First-principles data

orthorhombic CuPtLaCa (space group #38) / DFT-r2SCAN / interband ε2 at 3 eV: 11 / interband ε2 at 5 eV: 6.1
orthorhombic InZn₂Ag₇Sb₂ (space group #65) / DFT-r2SCAN / Ag 4d electron count per atom (filled states): 9.8 / normalized first moment of the occupied Ag 4d projected density of states about EF: -5.08 eV / Zn 3d electron count per atom (filled states): 10 / normalized first moment of the occupied Zn 3d projected density of states about EF: -7.69 eV / In 5s electron count per atom (filled states): 1.4 / normalized first moment of the occupied In 5s projected density of states about EF: -5.92 eV
Ca2V2O7(O2) (space group C2/c) / r2SCAN shifted to the HSE06 gap / direct-transition absorption onset at α = 1 × 10⁴ cm⁻¹: 4.29 eV / computed absorption onset relative to the band gap: 0.19 eV / direct-transition absorption onset at α = 10 × 10⁴ cm⁻¹: 5.51 eV / absorption coefficient at 589 nm from direct transitions: 0.00 per μm / η_max of an ideal 0.5 μm thick solar cell (direct transitions only): 0.0 %
spinel zinc indate / DFT-r2SCAN / incompressibility: 157 GPa